First-principles data

Compound, Space group, Case, Method, Remark, Largest local magnetic moment (spin contribution) [μ_B]
BaSr₂P₂O₈, #166, "substitutional Y impurity at the Sr site, 1 of 4 replaced", DFT-PBE, doubtful, 0.540